Calculated properties

cubic TaN(100) grown on rhombohedral RbDyS2(10-14) was studied in r²SCAN+rVV10, where its minimum interfacial distance equals 2.31 angstrom and its interface dipole equals 0.630 eV.
HfTaC2 [P63/mmc] was studied in DFT-r2SCAN, where its volume equals 11.7 Å^3/atom.
Within HSE06 with spin–orbit coupling, In0.4375Ga0.5625As0.5Sb0.5/AlSb on InAs(001) is found to have a CBO (AlSb − In0.4375Ga0.5625As0.5Sb0.5) of 0.921 eV, a VBO (In0.4375Ga0.5625As0.5Sb0.5 − AlSb) of 0.165 eV, a theoretical E_g(In0.4375Ga0.5625As0.5Sb0.5) of 0.334 eV and a theoretical E_g(AlSb) of 1.42 eV.
Within r²SCAN+rVV10 with HSE06 band edges, ZrS3/Cu2WS4 bilayer is found to have a CBO (ZrS3 − Cu2WS4) of -0.743 eV.